Calculated properties

When MoW<sub>2</sub>Nb [#99] is calculated with PET-OMat-S (machine-learned potential) (remark: without LO-TO splitting), the ω<sub>max</sub>(Γ) is 251 1/cm.